* otherwise H-passivated (110) surface of Si, band of the antisymmetric Si-H stretch of SiH3 bonded to Ge (2 modes per cell) at the reacting site after the step Si2H6(g) → SiH3* + SiH3* (at two bonded surface atoms (bare Ge and bare Ge)), simulation cell of 1.3 nm²: rev-vdW-DF2 (remark: the product may have lower forms) average length of the stretching bonds 1.498 Å
* amorphous SiO2 with 4.1 OH per nm², band of the antisymmetric C-H stretch of CH3 bonded to Si (6 modes per cell) at the reacting site after the step O-H* + SiMe3Cl → O-SiMe3* + HCl, 1.5 nm² cell: r2SCAN+rVV10 (remark: one small patch, and a learned potential made the glass; the product may have lower forms) average length of the stretching bonds 1.095 Å, interatomic force constant along the bond axis, from the Cartesian Hessian 30.0 eV/Å²
* (0001)-oriented β-Si3N4 with 6.0 NH2 and 6.0 NH surface species per nm², band of the Mo-F stretch of F bonded to Mo (2 modes per cell) at the reacting site after the step N-MoF5* + N2H4 → N-MoF4(NHNH2)* + HF (earlier: MoF6 binds at N-H and loses F as HF; one surface proton had also moved), simulation cell of 1.5 nm²: PBEsol (remark: the product may have lower forms) average length of the stretching bonds 1.944 Å